formula & symmetry & theory & V/N [Å³/atom] \\
\hline
tetragonal SrCa12Bi4Se2Br10 & I4/mmm & r²SCAN & 32.6 \\